First-principles data

Q: What does HSE06 hybrid DFT give for Hf₂Sn (space group I4/mmm)?
A: The calculated band gap is 0.0 eV.

Task: estimate the DFT (PBEsol) result for K₂LiAs (space group R3m) (same cell size and shape as K₂LiP) (remark: doubtful: two programs disagree under PBEsol).
Answer: calculated band gap 0.2 eV